DFT results

| compound | method | result |
|---|---|---|
| Co Σ11(113) grain boundary with N at interstitial site 1 and Si substituted at the tight site | PET-OMATPES (a learned potential) | segregation energy per defect -0.0434 eV; grain boundary excess energy 0.445 J m⁻²; volume expansion per unit boundary area 1.41 angstrom |
| Σ17(410) copper grain boundary with sulfur segregated to interstitial site 1 | LDA (SIESTA, on a learned potential's structure, single-ζ) | RA product 0.6951 fΩ m² |
| Li migration along O-Si⁴⁺-N (N substituting for O) in a-SiO2 (model E, site 20, Si-O-Si angles 120° and 127°) | r2SCAN (CP2K, on a learned potential's structure, repeats: 2x1x1) | reaction energy of the hop -0.538 eV; Em 1.49 eV |
| elementary Se diffusion step along Si–N–Si (substitutional N at the O position, both Si atoms in the +4 oxidation state) in noncrystalline SiO2 (model B, across 2, 117° Si–O–Si angle) | PET-MAD (a learned potential) | reaction energy of the hop -0.0357 eV; Em 0.174 eV |